Calculated properties

HISS run on orthorhombic Zn3PtBa [Cmc21, No. 36], (010) surface, 6.0 Å thin film (remark: doubtful: it includes the strain energy of another functional's geometry) finished: surface energy = 0.55 J/m²
SG4 run on tetragonal Au5Pt4 [I4/mmm, No. 139], (110) surface, 6.0 Å thin film finished: density of states within about 0.2 eV of the Fermi level = 0.932 states/eV per atom
DFT-r2SCAN run on B2 cobalt aluminide [Pm-3m, No. 221], point defect Au_Al, sublattice concentration 1/16 finished: density of states within about 0.4 eV of the Fermi level = 0.409 states/eV per atom
DFT-r2SCAN run on Ba4Mg2RhCu [P-6m2], neutral Mg vacancy (next to 3 Rh), 32-atom cell finished: mean outward shift of the defect site's first shell of neighbours = 0.139 Å, largest shift of a host atom = 0.251 Å
DFT-r2SCAN run on trigonal Ga2V3HfN2 [P3m1, No. 156] finished: lattice constant a = 2.995 Å, lattice constant c = 12.91 Å
DFT-r2SCAN run on orthorhombic CrVB2 [Amm2, No. 38], point defect Mo_V, sublattice concentration 1/7 finished: density of states within about 0.4 eV of the Fermi level = 0.510 states/eV per atom
PET-OMAD-S (machine-learned potential) run on tetragonal ZnPd2Zr3 [P4mm, No. 99], point defect V_Pd^0 (14-fold site), 24-atom supercell, elemental reference states finished: formation energy = 2.15 eV
DFT-HSE06 run on rhombohedral ZnCaSbH [R3m, No. 160], (11-20) surface, 8.6 Å thin film finished: ionization energy = 4.64 eV
BEEF-vdW run on ZrS2Br2, 2D slab finished: ionization energy = 6.51 eV
DFT-PBEsol run on Cu2Ag, (11-20)-oriented film, around 8 Å thick, {211} surface in the parent cubic setting, substitutional Pt on the outermost Ag sites finished: density of states within about 0.2 eV of the Fermi level = 0.292 states/eV per atom
r2SCAN+D3(BJ) run on monoclinic GaInN2 [Cc, No. 9], point defect V_In^0 (site 1 of 2), 32 atoms/cell finished: computed gap between filled and empty levels = 0.194 eV
DFT-r2SCAN run on RuB [P-6m2], N substituting for B, 25% N finished: density of states within about 0.4 eV of the Fermi level = 0.382 states/eV per atom